First-principles data

DFT-PBEsol run on C₆H₂₈N₆S₆Sn₂ (space group P-1) (remark: without LO-TO splitting) finished: top zone-centre optical mode = 3305 cm^-1
r2SCAN+D3(BJ) run on C₂₈H₂₀N₂O₂S₂ (space group P2₁/c), at 0.5 gigapascals (remark: without LO-TO splitting) finished: top zone-centre optical mode = 3236 cm^-1
PET-OMat-S (machine-learned potential) run on IrCo (space group I41/amd) finished: lowest zone-centre optic mode frequency (negative when imaginary) = 138.3 cm^-1
GAM run on CoNiAl₂ (space group Fm-3m) finished: volume = 11.9 A^3/atom
LC-ωPBE run on Se (space group R-3), at 1.5 gigapascals finished: calculated band gap Eg = 6.88 eV; vs expt.: Se (rhombohedral (Se6 rings), R-3) at ambient pressure: band gap 1.9 eV
DFT-PBEsol run on TiN2 (space group Pnnm) finished: volume = 9.5 A^3/atom
PET-OMat-S (machine-learned potential) run on SC16 AlAs finished: Vickers hardness predicted by an empirical model = 5.590 GPa, polycrystalline longitudinal sound velocity = 5.387 km s⁻¹, speed of sound (shear waves, polycrystal) = 3.077 km s⁻¹, θD from elastic constants = 365.3 K; vs expt.: AlAs (F-43m): Knoop hardness 490 kgf/mm², or 4.81 GPa, longitudinal speed of sound 5.7 km/s (approximate, derived from GaAs/AlAs superlattice line frequencies with elastic model, along growth axis, Raman folded acoustic phonons); AlAs (sphalerite, F-43m): Debye temperature 417 K
r2SCAN+D3(BJ) run on La₃Ru₂Ga₃ (space group C2/m) finished: electronic density of states near the Fermi level (within about 0.2 eV) = 0.549 states/eV per atom
SCAN+rVV10 run on MoGeO4 (space group Pmmm) finished: electronic density of states near the Fermi level (within about 0.4 eV) = 0.263 states/eV per atom, spin polarization around the Fermi energy = 44.73 %, maximum site-projected spin moment = 1.521 μB
hybrid DFT (HSE06) run on LiAlSiGeO₆ (space group P2), (010)-plane biaxial strain: -0.5% finished: longest Li bond length in the first coordination shell = 2.001 Å, perpendicular strain ε⊥ along the (010) normal = 0.710 %
hybrid DFT (HSE06) run on Ru₂CuAl₄ (space group I4/mmm) finished: formation energy per atom = -0.29 eV per atom
DFT-PBEsol run on Mn₂Fe₃Pt₃ (space group R3m), at 12 gigapascals (remark: doubtful: the cells may be in different spin or electronic states, so their differences needn't come from the stated change) finished: unit cell dimension a = 2.596 Å, c lattice constant = 49.66 Å, mass density = 14.83 g/cm3, mean nearest-neighbour distance = 2.477 Å, minimum first-shell distance around Pt = 2.596 Å, longest Pt bond length in the first coordination shell = 2.640 Å
optPBE-vdW run on Ca₂Ag₅Al₂ (space group P4/mmm) (remark: doubtful) finished: electronic density of states near the Fermi level (within about 0.2 eV) = 0.487 states/eV per atom
DFT (LDA) run on B20 RuGe (space group P213), +1.5% uniaxial strain along [001] finished: strain energy = 1.419 meV atom⁻¹, applied uniaxial stress (σ > 0 for tension) = 2.160 GPa
DFT-PBEsol run on CsTaCl₆ (space group F-43m) (remark: without LO-TO splitting) finished: top zone-centre optical mode = 369 cm^-1
PET-OMAD-S (machine-learned potential) run on BaLuCuTe₃ (space group Cmcm) finished: lowest zone-centre optic mode frequency (negative when imaginary) = 21.52 cm^-1
DFT (r2SCAN) run on Li2HfF6 (space group P312) finished: mass density = 5.024 g/cm3, mean nearest-neighbour distance = 2.006 Å, unit cell dimension a = 5.107 Å, c lattice constant = 4.484 Å, mean bond length between the Hf site and its 6 nearest neighbours = 1.993 Å
hybrid DFT (HSE06) run on LiFeBr₂I₂ (space group C2) finished: volume = 39.4 A^3/atom
DFT (r2SCAN) run on Sc₄ZnCuGa₂ (space group P4/mmm) finished: volume = 18.3 A^3/atom
MACE-MPA-0 (machine-learned potential) run on MoSn₃S₆Se₂ (space group C2/m), at 1 gigapascals finished: volume = 23.6 A^3/atom
PET-OMat-S (machine-learned potential) run on NiCoSe₃ (space group Cmc2₁) finished: polycrystalline shear modulus in the Voigt-Reuss-Hill approximation = 37.59 GPa, isotropic Young's modulus in the Voigt–Reuss–Hill (VRH) scheme = 98.19 GPa, polycrystalline Poisson's ratio ν (Hill average) = 0.306, polycrystalline longitudinal sound velocity = 4.400 km s⁻¹, speed of sound (shear waves, polycrystal) = 2.326 km s⁻¹, θD from elastic constants = 301.4 K
HSE06+D3(BJ) run on In₃Se₄ (space group R-3m), -1.2% [1-100] uniaxial strain finished: volume = 23.9 A^3/atom
MS2 run on Ga2AlP3 (space group Cm), Cm order with 39% unlike pairs (remark: doubtful: it includes the strain energy of another functional's geometry) finished: formation energy per atom = -0.52 eV per atom
DFT (LDA) run on CuAlC₄N₄ (space group P-43m) (remark: doubtful) finished: orientationally averaged effective hole mass (harmonic average) = 5.573 m0
DFT (r2SCAN) run on Fe₂Rh₃Pt₂Ni (space group Pmm2), in the Fe₂Co₃Pt₂Ni lattice finished: mean nearest-neighbour distance = 2.442 Å, mean bond length between the Rh site and its 13 nearest neighbours = 2.652 Å
rev-vdW-DF2 run on ordered TiS₁.₅Se₀.₅ (space group C2/m) finished: electronic density of states near the Fermi level (within about 0.4 eV) = 0.300 states/eV per atom
PET-OMat-S (machine-learned potential) run on Mn₂B₂Ge (space group Cmmm) finished: lowest zone-centre optic mode frequency (negative when imaginary) = 150.7 cm^-1
DFT (r2SCAN) run on SrPdBr6 (space group R-3m) finished: orientationally averaged effective hole mass (harmonic average) = 1.987 m0
DFT (r2SCAN) run on Pd₅PbAs (space group P4/mmm) finished: volume = 16.8 A^3/atom
DFT-PBEsol run on C15 TaV2 (space group Fd-3m) finished: electronic density of states near the Fermi level (within about 0.2 eV) = 1.514 states/eV per atom
r2SCAN+D3(BJ) run on ordered Al₀.₅Ga₀.₅Te (space group Cm), +3% biaxial strain in (001), no Poisson relaxation finished: calculated band gap Eg = 0.90 eV
r2SCANh run on C₅H₅Cl₃Zr (space group P2₁/m), at 1.5 gigapascals finished: calculated band gap Eg = 4.37 eV